Formula & Space group & Case & Functional & Remark & Result \\
\hline
(0 1 0)-oriented InGeTe$_{3}$ surface & P2$_{1}$/m & 6.4 Å film & WC & - & E$_{vac}$ − E$_{F}$ 5.08 eV \\
cubic Laves phase PuRh$_{2}$ & - & substitutional palladium on the rhodium site (Pd$_\text{Rh}$), 1 in 16 & DFT-LDA & - & mean density of states in a window of roughly ±0.4 eV centred on E$_{F}$ 2.189 states/eV per atom; degree of spin polarisation around E$_{F}$ 74.43 %; total spin magnetic moment of the cell 38.39 Bohr magnetons; maximum atom-resolved spin moment 4.699 Bohr magnetons \\
Nb$_{2}$Rh$_{9}$Zn & P4/mmm & substitutional titanium on the niobium site (Ti$_\text{Nb}$), 25% Ti & WC & - & mean density of states in a window of roughly ±0.4 eV centred on E$_{F}$ 0.883 states/eV per atom \\
Ti$_{5}$Nb$_{3}$C$_{2}$N$_{6}$ & Pm & - & HSE06 hybrid DFT & - & mean density of states in a window of roughly ±0.4 eV centred on E$_{F}$ 0.306 states/eV per atom \\
RbNa2SbO4 & I-42m & (100) surface, 11.9 Å film & HSE06 hybrid DFT & - & calculated band gap E$_{g}$ 4.18 eV \\
MgPtAl$_{5}$ & P4/mmm & substitutional gallium on the aluminum site (Ga$_\text{Al}$) (11-fold site), 1 in 20 & r2SCAN+SOC & - & ΔE$_{sub}$ 0.19 eV \\
TaV2N & C2/m & (001) surface, 11.2 Å film & r2SCAN meta-GGA & doubtful & average nearest-neighbor distance 1.996 Å; extent of the slab's atomic coordinates along the surface normal 10.53 Å; minimum interatomic distance 1.890 Å \\
AgHgS & C2/m & - & mBEEF & doubtful: it relaxed to a cell whose proportions differ from the given one's by over 8% & average volume per atom 28.0 Å^3/atom \\
Ta2NiGe & P21/m & (010) surface, 5.4 Å film & r2SCAN meta-GGA & doubtful: the gap is so narrow that the bands may be crossed or inverted & calculated E$_{g}$^dir 0.234 eV \\
CaNi$_{4}$Sn$_{2}$ & I4/mcm & - & rev-vdW-DF2 & - & mean density of states in a window of roughly ±0.4 eV centred on E$_{F}$ 0.675 states/eV per atom \\
RuPSe & P21/c & (010) surface, 8.9 Å film & r2SCAN+D3(BJ)-ATM & doubtful & E$_{vac}$ − E$_{F}$ 4.76 eV \\
(11-20)-oriented BaPdP surface & P-6m2 & 8.3 Å film & HSE06 hybrid DFT & - & mean density of states in a window of roughly ±0.2 eV centred on E$_{F}$ 0.248 states/eV per atom \\
(0 1 0)-oriented ordered In$_{0.5}$Ga$_{0.5}$P$_{0.75}$As$_{0.25}$ surface & Cm & 4.0 Å film & r2SCAN meta-GGA & - & surface energy 0.54 J/m² \\
YRhAu$_{2}$ & I-4m2 & neutral yttrium-on-gold antisite (Y$_\text{Au}$) (site 2 of 2), 32-atom cell, from the pure elements & r2SCAN meta-GGA & - & E$_{form}$ 0.31 eV \\
Co5Si & P4/mmm & (110) surface, 3.6 Å film & HISS & doubtful: it includes the strain energy of another functional's geometry & surface energy 1.36 J/m² \\
W$_{2}$Si & I4/mcm & neutral carbon at an interstitial site (C$_\text{i}$), 24-atom cell & r2SCAN meta-GGA & - & mean density of states in a window of roughly ±0.4 eV centred on E$_{F}$ 0.500 states/eV per atom \\
Ni$_{5}$Al & Pmmn & - & r2SCAN meta-GGA & - & lattice parameter a 3.527 Å; cell length b 7.434 Å; cell length c 4.947 Å; density ρ 8.205 g/cc; average nearest-neighbor distance 2.453 Å; minimum interatomic distance 2.443 Å \\
chalcopyrite MgSiP$_{2}$ & - & substitutional tin on the magnesium site (Sn$_\text{Mg}$), 1 in 10 & DFT-LDA & doubtful: it includes the strain energy of another functional's geometry & ΔE$_{sub}$ 2.57 eV \\
RbLiH$_{2}$BrCl$_{3}$ & P1 & - & HSE06 hybrid DFT & - & average volume per atom 25.6 Å^3/atom \\
(0 1 0)-oriented PtPdTe$_{2}$Se$_{2}$ surface & Pc & 13.0 Å film & HISS+SOC & - & E$_{vac}$ − E$_{F}$ 4.55 eV \\
ordered Ba$_{0.5}$Sr$_{1.5}$RhH$_{5}$ & Pmm2 & - & r2SCAN meta-GGA & - & directional harmonic mean hole mass ⟨1/m$_{h}$*⟩⁻¹ 1.224 m_e; mixing enthalpy with respect to I4mm Sr$_{2}$RhH$_{5}$ and I4mm Ba$_{2}$RhH$_{5}$ 8.025 meV/atom \\
Ir3CuAl4 & P4/mmm & (110) surface, 6.3 Å film & DFT (PBEsol) & - & E$_{vac}$ − E$_{F}$ 4.98 eV \\
Bi$_{4}$Sb$_{2}$S$_{2}$Te$_{7}$ & P1 & substitutional tin on the bismuth site (Sn$_\text{Bi}$) (site 3 of 4), 1 in 8 & HSE06+D3(BJ) & doubtful: the k-mesh, or the interpolation on it, may be too coarse & calculated largest gap near E$_{F}$ 0.481 eV \\
SrMg4 & I4/m & (110) surface, 15.2 Å film & HISS & - & calculated band gap E$_{g}$ 0.00 eV \\